crystal & symmetry & method & mixing energy relative to GaP and AlP in the P63mc structure [meV atom⁻¹] \\
\hline
Al2GaP3 & Cmc2_1, no. 36 & GFN1-xTB (tight binding) & -42.67 \\